Calculated properties

With DFT (PBEsol), we obtain for a sheet of Ga3TeSe2 an E_vac − E_VBM of 5.62 eV.
Calculations on a 2D sheet of PtSnSe₄ (C2/m) (1 layer) with HSEsol yield an E_vac − E_VBM of 6.11 eV.
With HSE06@PBE, we obtain for a 2D sheet of BiSrS₂F (P4/nmm) (1 layer) an E_vac − E_VBM of 5.41 eV.
With PBEsol+D3, we obtain for the (112̄0) facet of wurtzite MgSe (10.5 Å film) an E_vac − E_VBM of 6.21 eV.
Calculations on the (100) facet of ordered InTe₀.₅S₀.₅ (Pmn2₁) (8.4 Å film) with PW91 yield an E_vac − E_VBM of 5.35 eV.
Calculations on the (100) surface of HfZrSe4 (I-4m2) (7.9 Å film) with HSE06 hybrid DFT yield an E_vac − E_VBM of 5.88 eV.
With r2SCAN0, we obtain for the (101) surface of SrCu2S2 (I4/mmm) (10.7 Å film) an E_vac − E_VBM of 5.63 eV.
Calculations on the (11-20) surface of InGaS3 (R3c) (6.4 Å film) with r2SCAN+D3(BJ)-ATM yield an E_vac − E_VBM of 6.50 eV.
With r2SCAN+D3(BJ), we obtain for a 2D sheet of Zr₂HfSe₆ (R3̄) (4 layers) an E_vac − E_VBM of 5.92 eV.
Calculations on a sheet of InGa3Se4 (Cm) (1 layer) with HSE06@PBE (remark: doubtful) yield an E_vac − E_VBM of 6.33 eV.
Experiment gives GaTe (C2/m) an ionisation energy of 4.95 eV. With DFT-LDA, we obtain for a 2D sheet of hexagonal GaTe (P6₃/mmc) (1 layer) an E_vac − E_VBM of 5.47 eV.
With r2SCAN meta-GGA, we obtain for a 2D sheet of 2H-WTe₂ (P6₃/mmc) (1 layer) an E_vac − E_VBM of 4.81 eV.
With HSE06 hybrid DFT, we obtain for Bi substituting for Se in a sheet of Sb2SeTe2 (under +1.2% of biaxial strain in its plane, 1 in 7) an E_vac − E_VBM of 5.14 eV.
Calculations on the (100) facet of beta-AlGaO₃ (11.5 Å film) with DFT-LDA yield an E_vac − E_VBM of 7.06 eV.
With r2SCAN+D3(BJ), we obtain for a 2D sheet of Ga₅InSe₄S₂ (Cm) (2 layers) (remark: doubtful) an E_vac − E_VBM of 5.84 eV.
Calculations on the (010) surface of Y2GaAlN4 (Cm) (7.0 Å film) with r2SCAN meta-GGA yield an E_vac − E_VBM of 3.73 eV.